## calcium magnesium tungsten oxide (CaMg$_{5}$W$_{2}$O$_{12}$) (P$\bar{1}$)
MACE-MPA-0 (machine-learned potential) results
G$_{VRH}$: 67.92 GPa
modulus of elasticity (Hill average): 173.5 GPa
frequency of the highest optical mode at Γ in the computed cell: 804.0 cm-1
energy of mixing ΔE$_{mix}$ (reference states: Ca$_{3}$WO$_{6}$ and Mg$_{3}$WO$_{6}$, both in space group P21/c): 30.49 meV/atom
polycrystalline Poisson's ratio ν (Hill average): 0.277
v$_{L}$ (polycrystal): 6.476 km/s

## hexagonal Na$_{3}$Bi (P6$_{3}$/mmc), (0001) slab, 4.8 Å thin film
DFT-PBE results
electron affinity: 2.6 eV

## lithium germanide (LiGe) (I4$_{1}$/a)
DFT-PBEsol results
remark: doubtful: it includes the strain energy of another functional's geometry
formation enthalpy: -0.3 eV atom⁻¹

## zirconium platinum sulfide (Zr$_{3}$PtS$_{8}$) (R$\bar{3}$m), neutral Pt antisite on the Zr site, 24-atom supercell
PBE0@PBE results
computed maximum gap around the Fermi energy: 1.916 eV
computed ε(lowest unoccupied) − ε(highest occupied): 1.916 eV

## intermetallic TiAl (P$\bar{6}$m2), (11$\bar{2}$0) slab, 7.2 Å thin film
DFT-PBEsol results
WF: 3.1 eV

## Y$_{2}$Se$_{2}$HI (Pmm2), S-on-Se substitution (10-fold site), 1/8 substitution
SevenNet-l3i5 (machine-learned potential) results
remark: doubtful: it relaxed to a cell whose proportions differ from the given one's by over 8%
energy of substitution: -0.2 eV

## SnSiO$_{4}$ (Cmmm), (010) slab, 12.9 Å thin film
DFT-HSE06 results
computed band-gap energy: 3.1 eV

## TiSiGe (Fdd2), (100) slab, 3.7 Å thin film
DFT-r2SCAN results
density of states within about 0.2 eV of the Fermi energy: 0.534 states/eV per atom

## palladium nickel silicide (PdNiSi$_{2}$) (Pmn2$_{1}$), neutral Si vacancy (site 1 of 2), 32-atom supercell
DFT-PBEsol results
mean outward relaxation of the nearest neighbours around the defect: -0.013 Å
displacement d$_{max}$ of the most displaced host atom: 0.168 Å

## MnWO4 (P2/c), (001) surface, 5.0 Å film
PW91 results
electron affinity: 4.2 eV

## PtAsF (P3m1)
HSE06@PBE results
computed band-gap energy: 0.9 eV

## In$_{2}$BAs$_{3}$ (P3m1), (11$\bar{2}$0) slab, 4.1 Å thin film
PET-MAD-S 1.6 (machine-learned potential) results
surface energy γ: 0.2 J/m2